{"formula": "α-cristobalite SiO2(101) with 4.9 single silanols per nm²", "case": "band of the O-H stretch of hydrogen-bonded OH bonded to Si (one mode per cell) at the reacting site after the step O-H* + Ru(EtCp)(dmpd) → O-Ru(EtCp)* + Hdmpd (dmpd = 2,4-dimethylpentadienyl), 1.6 nm² cell", "xc": "rev-vdW-DF2", "remark": "the product may have lower forms", "average length of the stretching bonds [Å]": 0.991}
{"formula": "clean silicon (100) surface with p(2×2) dimer buckling", "case": "band of the Si-O stretch of O bonded to Mo and Si (mixed with the Mo-O stretch of O bonded to Mo and Si; one mode per cell) at the reacting site after the step MoO2Cl2 → MoO2Cl* + Cl*, supercell cross-section 1.2 nm²", "xc": "rev-vdW-DF2", "remark": "the product may have lower forms", "average length of the stretching bonds [Å]": 1.698}